Calculated properties

Task: estimate the MACE-MPA-0 (machine-learned potential) result for KLaSSe (R3m).
Answer: bulk modulus 32 GPa